DFT results

[DFT-r2SCAN] O-doped Σ5 (210)[001] symmetric tilt grain boundary of bcc W, W substitutional site, 0.4 Å off the boundary plane, 1 solute/0.90 nm² (remark: this method missed its lab check; the solute relaxes over 1 Å off that site): solute segregation energy, referenced to an interstitial site in bulk W (negative values favour segregation) = -2.68 eV